| Formula | Space group | Method | Remark | Result |
|---|---|---|---|---|
| tetragonal Bi$_3$O$_2$S$_3$ | #139 | HSE06+D3(BJ) | - | calculated VBM–CBM gap 0.75 eV |
| Pd2InAl | P4/mmm | mBEEF | - | atomic volume 15.6 Å3/atom |
| cubic Mg$_2$ScZn | #216 | vdW-DF3-opt2 | - | formation enthalpy -0.14 eV atom⁻¹ |
| rhombohedral BaO$_6$SrTe$_2$ | #148 | DFT (PBEsol) | doubtful: two programs disagree under PBEsol | average electron effective mass 0.89 m0 |